First-principles data

formula  symmetry  case  theory  E_onset (α = 10 μm⁻¹) [eV]  R(589 nm) [%]  real part of the complex refractive index at 589 nm  optical constant k at λ = 589 nm  real part of the complex refractive index at 193 nm  optical constant k at λ = 193 nm  lab value
Cu2ZnSiS4  Pmn21  +1.5% uniaxial strain parallel to [001]  HSE  4.163  18.08  2.479  0.000  2.645  1.307  -
Sc4In3N7  I4/mmm  P = 12 GPa  mBEEF  3.183  26.65  3.121  0.188  2.368  1.689  -
chalcopyrite CdGeP2  -  -  DD-r2SCANH  2.474  33.94  3.784  0.166  1.852  2.593  refractive index = 3.15 (chalcopyrite, at 10600 nm)
Ba3Ga3Si2SbO14  P321  -  LAK  5.381  8.009  1.789  0.000  2.019  0.189  -